Simulation summary

Within HSE06, the (010) facet of SrI2 (space group Pbca) (15.2-Å-thick slab) is found to have a mean distance to the nearest neighbour of 3.283 Å, a distance between the film's outermost nuclei of 14.30 Å and a shortest distance between two atoms of 3.205 Å.